crystal	symmetry	case	theory	remark	substitution energy [eV]
monoclinic Sn3Ge4Si3	Cm, monoclinic	Al_Si center (site 2 of 3), 1 in 9	DFT (LDA)	doubtful: it includes the strain energy of another functional's geometry	0.15
tetragonal GaCd2CuS4	I-42m, tetragonal	Mg_Cu center, 1 in 5	vdW-DF-cx	doubtful: it includes the strain energy of another functional's geometry	-1.08
rhombohedral Al4GaPSb4	R3m, rhombohedral	Pb_Al center (site 2 of 4), 1 in 16	MACE-MPA-0 (machine-learned potential)	-	0.71
ilmenite sodium bismuthate	R-3, rhombohedral	Li_Na center, 1 in 6	DFT-PBE	-	-0.04
monoclinic NbTaC	C2/m, monoclinic	N_C center, under +1.5% of biaxial strain in the (11-20) plane, 1 in 8	PET-MAD-S 1.6 (machine-learned potential)	-	-0.87
1T-TaS2	P-3m1	P substituting for S, 1 in 18	PET-MAD-S 1.6 (machine-learned potential)	doubtful: it includes the strain energy of another functional's geometry	1.49
rhombohedral Au5Sb	R32, rhombohedral	P_Sb center, 1 in 4	DFT-PBEsol	-	0.78
Sn2Si3C4Ge	P3m1	P substituting for C (next to 3 Si and 1 Sn), 1 in 16	DFT-PBE	-	-0.66
CdHgTe2	P3m1	In substituting for Hg, 1 in 9	PET-MAD-S 1.6 (machine-learned potential)	-	-0.72
rhombohedral Al4CuPt3	R3, rhombohedral	Si_Al center (next to 1 Cu and 6 Pt), 1 in 16	DFT-PBE	doubtful: it includes the strain energy of another functional's geometry	1.26
monoclinic SnAlCu3Ag3	Pm, monoclinic	Zn_Cu center (site 1 of 3), 1 in 12	DFT-PBEsol	doubtful: it includes the strain energy of another functional's geometry	-0.19
ZnO	F-43m	Al substituting for Zn, 1 in 16	DFT-PBE	doubtful	-3.09
trigonal NbHfN2	P-3m1, trigonal	Bi_Nb center, 1 in 8	DFT (LDA)	-	6.52
tetragonal gallium phosphide (GaP)	I-4m2, tetragonal	Ge_P center, under +2.4% of biaxial strain in the (001) plane, 1 in 16	PET-OMat-S (machine-learned potential)	-	1.35
tetragonal AlInP2	P-4m2, tetragonal	Cd_Al center, 1 in 8	PBEsol+D3	doubtful: it includes the strain energy of another functional's geometry	1.63
tetragonal BiThSe	P4/nmm, tetragonal	Lu_Th center, 1 in 8	DFT-r2SCAN	doubtful	0.10
monoclinic Sn2GeSi5	Cm, monoclinic	As_Si center (site 8 of 10), 1 in 30	PET-MAD-S 1.6 (machine-learned potential)	-	0.19
monoclinic disodium phosphate (Na2HPO4)	P2_1, monoclinic	F_O center (site 4 of 4), 1 in 16	SevenNet-l3i5 (machine-learned potential)	-	0.95
rhombohedral In2PSb	R3m, rhombohedral	Pb_In center (next to 3 P and 1 Sb), 1 in 14	DFT-PBE	-	0.84
A15 trivanadium silicide	Pm-3n, cubic	Sb_Si center, 1 in 8	DFT-r2SCAN	-	1.04
orthorhombic MoVB4	Pmmm, orthorhombic	Ti_V center, 1 in 4	r2SCAN+SOC	-	-1.25
Al2O3	R3m	Ge substituting for Al (5-fold site), 1 in 14	DFT (LDA)	doubtful: it includes the strain energy of another functional's geometry	6.81
GaAl2Sb2As	Cm	Ge substituting for Al, 1 in 10	DFT-r2SCAN	doubtful	1.42
SnPtS2Se2	Pm	As substituting for Se (next to 2 Pt and 1 Sn), 1 in 8	PBE+D3(BJ)	-	0.67
monoclinic Ge3Si3N8	Pm, monoclinic	B_Si center (site 1 of 3), 1 in 6	PET-OMat-S (machine-learned potential)	-	2.77
GeSc2Te4	-	Pb_Sc center in a sheet, 1 in 8	DFT-PBEsol	-	2.73
monoclinic Sn2Si3Ge5	Cm, monoclinic	Sb_Sn center (site 2 of 2), 1 in 6	MACE-MPA-0 (machine-learned potential)	-	0.19
MgZn3O4	P3m1	La substituting for Mg, 1 in 4	DFT (LDA)	-	0.39
tetragonal Ru5Ta3B2	P4/mbm, tetragonal	Hf_Ta center (8-fold site), 1 in 12	SevenNet-0 (machine-learned potential)	-	-0.46
rhombohedral Al2PAs	R3m, rhombohedral	S_As center, 1 in 7	PBE+D3	doubtful: it includes the strain energy of another functional's geometry	-0.27
trigonal SnSi7	P3m1, trigonal	In_Si center (site 1 of 7), 1 in 28	DFT-PBEsol	-	0.89
BaSrHfZrO6	P4/mmm	La substituting for Zr, 1 in 4	DFT-PBEsol	-	4.86